- the aqueous cleavage of the Hf-O bond of Hf(OH)3-OY(OH)2(H2O) (a cluster model of doped or mixed HfO2) by H2O2 (keeping its O-O bond), 3 further explicit waters, etchant at 1 mol/L, a path on which the metal first binds the new group: ωB97M-V/C-PCM//B3LYP-D4 (remark: this method missed its lab check; the metal has fewer neighbors than in many solids, so may react far more easily than its film; the metal may hold too few waters; ωB97M-V's barriers on metals are below measured ones; forms with a further bridge, which can be much lower, were left out) Gibbs energy barrier at 25 °C (largest rise from the reactants or any minimum reached first) 66.8 kJ/mol, log10 of the Eyring rate per bond in s⁻¹ (25 °C, 1 mol/L of etchant) 1.1